[r2SCAN] corundum aluminum(III) oxide, Fe diffusing interstitially, q=+2 (remark: only the highest hops were relaxed with spin polarisation; At the saddle of hop 2, ⟨S²⟩ is above 1, so a quintet or higher spin is mixed in too; At the saddle of hop 2 the triplet is lower still, by 0.19 eV, so the defect may change its spin there; The program's test found that the saddle of hop 2 is a crossing of two electronic states; At the saddle of hop 5, ⟨S²⟩ is above 1, so a quintet or higher spin is mixed in too; At the saddle of hop 5 the triplet is lower still, by 0.14 eV, so the defect may change its spin there; If the spin changes on the way, to 4 unpaired electrons, the barrier in r2SCAN could be as low as 3.06 eV; If the spin changes on the way, to 2 unpaired electrons, the barrier in r2SCAN in the smaller cell could be as low as 3.61 eV): migration energy along at least the [0 0 1] direction = 4.33 eV
[r2SCAN] wurtzite beryllium monoxide, vacancy-assisted diffusion of substitutional Cl on O sites, q=+1 (remark: only the highest hops were relaxed with spin polarisation): migration energy along at least the [1 2 0] direction = 4.98 eV
[r2SCAN] hexagonal boron nitride, vacancy-assisted diffusion of substitutional O on N sites, q=+2 (remark: The guest and the vacancy have formal charges of one sign, so they may repel, and be kept together only by the definition; only the highest hops were relaxed with spin polarisation): migration energy along at least the [1 0 0] direction = 5.36 eV
[r2SCAN] Si (Fd-3m), Br migration by the interstitial mechanism, diamond-cubic, charge +1 (remark: only the highest hops were relaxed with spin polarisation): migration energy along at least the [1 0 0] direction = 1.59 eV
[r2SCAN] zircon-type hafnium(IV) silicate, vacancy-assisted diffusion of substitutional Cl on O sites, q=+1 (remark: only the highest hops were relaxed with spin polarisation): migration energy along at least the [0 0 1] direction = 4.19 eV
[HSE06] zircon-type ZrSiO4, Ti diffusing interstitially, q=+4 (remark: In r2SCAN a form with the displaced host atom further from the guest, or the host further rearranged, lies up to 0.6 eV below the lowest compact form; The two barriers count from different forms, which explains most of their difference): migration barrier height along [0 0 1] = 1.18 eV
[HSE06] α-quartz silicon(IV) oxide, C diffusing interstitially, q=0 (remark: The r2SCAN search in 72 sites also met a path whose top is at only about 2.5 eV; The elastic band that sets HSE06's barrier passes through a structure 1.8 eV below both its ends): three-dimensional migration energy = 3.41 eV
[HSE06] orthorhombic disilicon dinitride oxide, vacancy-assisted diffusion of substitutional C on N sites, q=0 (remark: Of the many placings with an O atom on a site of N, only 15 close ones were among the starts; Another path has a saddle only 0.10 eV above this one's top, with an r2SCAN gap of just 0.7 eV; Another path has a saddle only 0.19 eV above this one's top, with an r2SCAN gap of just 0.2 eV): migration barrier height along [0 0 1] = 5.78 eV
[r2SCAN] hexagonal lanthanum sesquioxide, vacancy-assisted diffusion of substitutional F on O sites, q=+1 (remark: only the highest hops were relaxed with spin polarisation): migration energy along at least the [1 0 0] direction = 1.50 eV, highest transition-state energy among solute hops = 1.20 eV
[r2SCAN+U on a learned potential's paths] NiO (Fm-3m), Ni migration by the vacancy mechanism, charge: 2, path: the easiest: activation energy for migration = 1.77 eV
[HSE06] monoclinic hafnium(IV) oxide, N diffusing interstitially, q=-3 (remark: The forms with the most distant displaced atom had only the larger supercell's lighter search, so a lower path is likelier than usual): migration barrier height along [0 0 1] = 1.33 eV
[HSE06 on a learned potential's paths] K2PtCl4 (P4/mmm), Cl migration by the vacancy mechanism, charge: -1, path: the easiest: activation energy for migration = 0.49 eV